## La6In5Sb in No. 71, 121Sb Mössbauer spectrum
r2SCAN results
isomer shift against InSb (Sb): 0.74 mm/s
quadrupole coupling (Sb): 3.45 mm/s
field gradient Vzz (Sb): -7.87 ×10²¹ V/m²
field gradient's asymmetry (Sb): 0.12